Al3AgIrCo (No. 139) by r²SCAN => ΔEf -0.5 eV atom⁻¹
Fe2RhCo2NiGa2 (P-4m2) by vdW-DF-cx (remark: doubtful: it includes the strain energy of another functional's geometry) => ΔEf -0.2 eV atom⁻¹
WHf6Si (No. 200) by r²SCAN => ΔEf 0.0 eV atom⁻¹
MoHfSi (No. 189) by r2SCAN+rVV10 (remark: doubtful: it includes the strain energy of another functional's geometry) => ΔEf -0.7 eV atom⁻¹
ScYSb (No. 129) by r2SCAN+rVV10 (remark: doubtful: it includes the strain energy of another functional's geometry) => ΔEf -1.0 eV atom⁻¹
Au6Pd (No. 166) by MS-PBEl (remark: doubtful: it includes the strain energy of another functional's geometry) => ΔEf 0.0 eV atom⁻¹
MgPbSn2Te4 (Imma), Imma order with 46% unlike pairs by PBEsol => ΔEf -0.4 eV atom⁻¹
Al2CoRh2FeMn2 (No. 115) by TM (remark: doubtful: it includes the strain energy of another functional's geometry) => ΔEf -0.4 eV atom⁻¹
Hg3Zn3Se5Te (No. 12) by SCAN+rVV10 (remark: doubtful: it includes the strain energy of another functional's geometry) => ΔEf -0.2 eV atom⁻¹
TiSn2S6 (P-31m) by vdW-DF => ΔEf -0.9 eV atom⁻¹
cubic double perovskite UZnBa2O6 by MACE-MPA-0 (machine-learned potential) => ΔEf -2.9 eV atom⁻¹
Ir4Cr (No. 87) by SevenNet-l3i5 (machine-learned potential) => ΔEf -0.2 eV atom⁻¹